Simulation summary

Within DFT-PBE, P substituting for O in HfSiO4 [I41/amd] (1 in 24) is found to have a net spin magnetic moment per cell of 1 μ_B and a largest atomic spin magnetic moment of 0.277 μ_B. Within DFT (LDA), Cd [Fm-3m] (remark: doubtful) is found to have a mean density of states in a window of roughly ±0.4 eV centred on EF of 0.372 states/eV per atom. Within DFT-PBE, a neutral Br vacancy (V_Br) in NaCl-type NaBr (calculated in a cell of 32 atoms) (remark: doubtful) is found to have a net spin magnetic moment per cell of 0.036 μ_B and a largest atomic spin magnetic moment of 0.007 μ_B. the (100) Ga2AlAs2Sb surface [I-4m2] (thickness t = 8.4 Å) was studied in DFT-PBE, where its CBM depth below vacuum equals 3.97 eV.